Computed values

Crystal & System & Method & Remark & Result \\
\hline
(CH3)2NNH2* → CH3N(CH2)NH2* + H* on Ru(0001) with 1.9 nm⁻² of preadsorbed 1,3-cyclohexadiene & 1.59 nm² cell, chd: 1,3-cyclohexadiene & harmonic transition-state theory on RPBE//rev-vdW-DF2 & may be too fast, as any rise to the separated fragments isn't counted; the reactant is unbound in this method, so this means little & log10 k$_f$(200 °C) in s⁻¹ 5.7; log10 k$_f$(300 °C) in s⁻¹ 6.9; log10 k$_f$(400 °C) in s⁻¹ 7.7 \\
reaction Rh(Me-amd)(CO)2* → Rh(Me-amd)(CO)* + CO* on Rh(111) precovered with 10.2 O per nm² & 1.57 nm² cell, Me-amd: N,N'-dimethylacetamidinate & harmonic transition-state theory on r2SCAN+rVV10//rev-vdW-DF2 & the same calculation in rev-vdW-DF2 missed its lab check on clean surfaces' barriers; the slab's lower magnetic state isn't used; may be too fast, as any rise to the separated fragments isn't counted & log10 k$_f$(200 °C) in s⁻¹ 8.3; log10 k$_f$(300 °C) in s⁻¹ 9.3; log10 k$_f$(400 °C) in s⁻¹ 10.0; log10(s$_r$) at 300 °C, with s$_r$ the reactive sticking coefficient without blocking by the layer 0.0 \\
the reaction Ir(EtCp)(chd)* + O* → Ir(cyclo[CH2CHCHCHCHCH])(EtCp)* + OH* on Ir(100) & chd: 1,3-cyclohexadiene & harmonic transition-state theory on r2SCAN+rVV10//rev-vdW-DF2 & the same calculation in rev-vdW-DF2 missed its lab check on barriers; an adsorbed state has a lower form, perhaps behind a barrier; a lower path, on which other bonds change too, may exist & log10(k$_f$/s⁻¹) at 200 °C, per site at unit coverages -0.1; log10(k$_f$/s⁻¹) at 300 °C, per site at unit coverages 2.0; log10(k$_f$/s⁻¹) at 400 °C, per site at unit coverages 3.6 \\
reaction Mo(CH2CHCH2)Cp(CO)2* + H* → Mo(CH2CHCH2)(CO)2* + CpH* on Mo(111) & - & harmonic transition-state theory on optB88-vdW//rev-vdW-DF2 & the same calculation in rev-vdW-DF2 missed its lab check on barriers; the path may rise further; the barrier may be far too high, as the path may not begin at the reactant's lowest pose; only an estimate, as no saddle converged & log10(k$_f$/s⁻¹) at 200 °C, per site at unit coverages -4.7; log10(k$_f$/s⁻¹) at 300 °C, per site at unit coverages -1.6; log10(k$_f$/s⁻¹) at 400 °C, per site at unit coverages 0.6; log10 k$_b$ (s⁻¹ per site, unit coverages) at 300 °C -3.7 \\